Computed values

- rhombohedral ScAg2Zn9 (R-3m, No. 166): r2SCAN bulk elastic modulus 96 GPa
- monoclinic Cs3SbS4·H2O (P21/c, No. 14): r²SCAN+rVV10 mean Bader atomic volume of cesium 38.1 Å³, mean Bader atomic volume of antimony 18.7 Å³, mean Bader atomic volume of oxygen 20.2 Å³, mean Bader atomic volume of hydrogen 2.2 Å³, mean Bader atomic volume of sulfur 36.9 Å³
- monoclinic La3Ag8Zn3 (C2/m, No. 12): r2SCAN electron occupation of the 3d subshell per zinc atom 10, mean energy of the filled zinc 3d states measured from the Fermi level -7.47 eV
- Cu2Fe5(PO4)6 (P-1): r²SCAN+U elastic stiffness constant C44 57.0 GPa, elastic stiffness constant C55 55.3 GPa, elastic stiffness constant C66 56.8 GPa, elastic stiffness constant C14 -8.2 GPa, elastic stiffness constant C15 -10.2 GPa, elastic stiffness constant C16 5.6 GPa
- monoclinic Mg8RhCu2 (C2/m, No. 12): r2SCAN electron occupation of the 4d subshell per rhodium atom 9.0, mean energy of the filled rhodium 4d states measured from the Fermi level -2.09 eV, electron occupation of the 3d subshell per copper atom 9.9, mean energy of the filled copper 3d states measured from the Fermi level -3.20 eV
- Sc5HfRh6 (Cmmm): r2SCAN interband ε_2 at 3 eV 6.5, interband ε_2 at 5 eV 14
- rhombohedral Ca3Pt8Sb (R3m, No. 160): r2SCAN ⟨q_Bader⟩(Ca) 1.43 e, ⟨q_Bader⟩(Pt) -0.59 e, ⟨q_Bader⟩(Sb) 0.41 e
- monoclinic Cu2Au6In (C2/m, No. 12): r2SCAN intraband plasma frequency 7.34 eV, root-mean-square Fermi velocity 11.6 ×10⁵ m/s, product of electrical resistivity ρ and carrier mean free path λ 10.9 ×10⁻¹⁶ Ω m², minimum plasma frequency 6.77 eV, plasma frequency along the direction where it is highest 8.05 eV, ρλ product along the best axis 9.08 ×10⁻¹⁶ Ω m²